DFT results

[r²SCAN] Ag3SbSe3 in P21/c: Se 4p-band center vs. VBM (occupied states) = -2.72 eV
[r2SCAN+U] CeLi₂CsCl₆ in No. 148: Cl 3p-band center vs. VBM (occupied states) = -3.06 eV
[r²SCAN] IrInSe₃ in No. 148: Se 4p-band center vs. VBM (occupied states) = -3.46 eV
[r²SCAN] MnCe₂BaS₅ in No. 140: Mn 3d-band center vs. VBM (occupied states) = -3.40 eV, 3p orbital population per S atom (occupied states) = 4.9, S 3p-band center vs. VBM (occupied states) = -3.25 eV
[r2SCAN+rVV10] KZnPuSe3 in Cmcm: Pu 5f-band center vs. VBM (occupied states) = -0.72 eV, 4p orbital population per Se atom (occupied states) = 4.8, Se 4p-band center vs. VBM (occupied states) = -2.74 eV
[r2SCAN+rVV10] USrNa₂Te₄ in No. 119: Te 5p-band center vs. VBM (occupied states) = -1.64 eV
[r2SCAN+rVV10] Au₂K₂P₂Se₆ in No. 12: Se 4p-band center vs. VBM (occupied states) = -2.57 eV
[r2SCAN+U+rVV10] FeAgTlCl₅ in No. 15: Fe 3d-band center vs. VBM (occupied states) = -6.68 eV, 3p orbital population per Cl atom (occupied states) = 5.5, Cl 3p-band center vs. VBM (occupied states) = -3.10 eV
[r2SCAN+rVV10] FrAgPaS3 in Cmcm: S 3p-band center vs. VBM (occupied states) = -3.62 eV
[r2SCAN+rVV10] InCdCaCl₅ in No. 15: Cl 3p-band center vs. VBM (occupied states) = -2.49 eV
[r²SCAN] pseudo-hollandite Cr₅TlS₈: S 3p-band center vs. VBM (occupied states) = -3.16 eV
[r2SCAN+U+rVV10] CeFeI6 in P-31m: I 5p-band center vs. VBM (occupied states) = -1.59 eV
[r2SCAN+rVV10] LaCuTe2 in P-421m: Te 5s-band center vs. VBM (occupied states) = -10.70 eV, 5p orbital population per Te atom (occupied states) = 4.6, Te 5p-band center vs. VBM (occupied states) = -2.36 eV
[r2SCAN+U] UNaRb₂Cl₆ in No. 14: Cl 3p-band center vs. VBM (occupied states) = -4.06 eV
[r2SCAN+rVV10] InRbS₂ in No. 15: S 3p-band center vs. VBM (occupied states) = -1.29 eV
[r2SCAN+rVV10] Rb2AgNp3S8 in P1: Np 5f-band center vs. VBM (occupied states) = -1.13 eV, 3p orbital population per S atom (occupied states) = 4.5, S 3p-band center vs. VBM (occupied states) = -2.39 eV
[r2SCAN+rVV10] KLiCeS3 in P21/m: S 3p-band center vs. VBM (occupied states) = -1.17 eV
[r2SCAN+rVV10] HfRb₂I₅Br in No. 107: Br 4p-band center vs. VBM (occupied states) = -2.38 eV
[r2SCAN+U+rVV10] FePbCa₂Cl₈ in No. 10: Cl 3p-band center vs. VBM (occupied states) = -2.30 eV
[r2SCAN+rVV10] TlCu2ICl2 in P21/m: I 5p-band center vs. VBM (occupied states) = -3.30 eV, 3p orbital population per Cl atom (occupied states) = 5.5, Cl 3p-band center vs. VBM (occupied states) = -3.55 eV
[r2SCAN+rVV10] LaAg₂KCl₆ in No. 146: La 4f-band center vs. VBM (occupied states) = -2.40 eV, 3p orbital population per Cl atom (occupied states) = 5.6, Cl 3p-band center vs. VBM (occupied states) = -2.91 eV
[r2SCAN+rVV10] InGdBa₃S₆ in No. 167: In 5s-band center vs. VBM (occupied states) = -5.96 eV, 5p orbital population per In atom (occupied states) = 1.7, 3p orbital population per S atom (occupied states) = 5.1, S 3p-band center vs. VBM (occupied states) = -1.38 eV
[r2SCAN+rVV10] CuCeCsS₃ in No. 63: Cu 3d-band center vs. VBM (occupied states) = -1.81 eV, 3p orbital population per S atom (occupied states) = 4.7, S 3p-band center vs. VBM (occupied states) = -2.36 eV
[r2SCAN+rVV10] AcH₂I in No. 164: I 5p-band center vs. VBM (occupied states) = -1.30 eV
[r2SCAN+rVV10] Bi₂GaCs₃ in No. 72: Bi 6s-band center vs. VBM (occupied states) = -10.00 eV, 6p orbital population per Bi atom (occupied states) = 4.1, Bi 6p-band center vs. VBM (occupied states) = -1.13 eV
[r2SCAN+rVV10] Pa₂CsBr₈ in No. 2: Br 4p-band center vs. VBM (occupied states) = -3.77 eV
[r2SCAN+rVV10] Gd₂RbCsS₄ in No. 187: Gd 4f-band center vs. VBM (occupied states) = -3.70 eV, 3p orbital population per S atom (occupied states) = 4.9, S 3p-band center vs. VBM (occupied states) = -1.27 eV
[r2SCAN+U] PuRb₂Cl₆ in No. 36: Cl 3p-band center vs. VBM (occupied states) = -1.48 eV
[r2SCAN+rVV10] In₂ZnSeS₃ in No. 10: Se 4p-band center vs. VBM (occupied states) = -1.74 eV, 3p orbital population per S atom (occupied states) = 4.7, S 3p-band center vs. VBM (occupied states) = -2.59 eV
[r2SCAN+rVV10] In₂Rb₃I₅ in No. 12: I 5p-band center vs. VBM (occupied states) = -1.86 eV
[r²SCAN] In₂MgCu₂S₅ in No. 8: S 3p-band center vs. VBM (occupied states) = -4.05 eV
[r2SCAN+rVV10] In₅KSe₈ in No. 12: Se 4p-band center vs. VBM (occupied states) = -2.07 eV